First-principles data

Crystal & Symmetry & System & Theory & Shortest bond length of F at the dislocation core in the 0 charge state [Å] & Löwdin Q(F), core site, charge state 0 [e] & Distance of the lowest-energy site from the dislocation core centre, charge state 0 [Å] & Excess Voronoi volume, in the undecorated dislocation core, of the lowest-energy site for defect charge 0 [%] \\
\hline
SiC & P63mc & F on C's site at the Si core of the Frank partial of vacancy type, 4H polytype, Burgers vector 1/4[0001], line along ⟨11-20⟩, fault plane (0001), lowest core structure found, one defect per 12.3 Å of line & r2SCAN & 1.63 & -0.46 & 0.9 & 8.6 \\